First-principles data

compound & system & functional & remark & result \\
\hline
the aqueous cleavage of the Si-N bond of Si(NHSiH3)2(OH)-NHSiH3 (a cluster model of silicon nitride) by H2O2 (keeping its O-O bond) & 3 further explicit waters, etchant at 1 mol/L, associative path & LC-ωPBE-D3(BJ)/SMD//B3LYP-D4 & this method missed its lab check & ΔG of the reactant complex vs. separated reactants (25 °C) 23.1 kJ mol⁻¹; G(TS1) − G(separated reactants) for Si–O formation at 25 °C 96.6 kJ mol⁻¹; Gibbs free energy change for forming the intermediate adduct from the separated reactants at 25 °C 44.1 kJ mol⁻¹; Gibbs free energy of TS2 (Si–N bond cleavage) relative to the separated reactants at 25 °C 47.7 kJ mol⁻¹; ΔG of the product complex vs. separated reactants (25 °C) 12.4 kJ mol⁻¹ \\
the aqueous cleavage of the Si-O bond of Si(OSiH3)(OH)2-OSiH3 (a cluster model of SiO2) by F⁻ & 2 further explicit waters, etchant at 1 mol/L, associative path & r2SCAN-D4/SMD//B3LYP-D4 & this method missed its lab check & ΔG of the reactant complex vs. separated reactants (25 °C) -3.9 kJ mol⁻¹; G(TS1) − G(separated reactants) for Si–F formation at 25 °C 13.6 kJ mol⁻¹; Gibbs free energy change for forming the intermediate adduct from the separated reactants at 25 °C 7.2 kJ mol⁻¹; Gibbs free energy of TS2 (Si–O bond cleavage) relative to the separated reactants at 25 °C 40.3 kJ mol⁻¹; ΔG of the product complex vs. separated reactants (25 °C) 9.7 kJ mol⁻¹ \\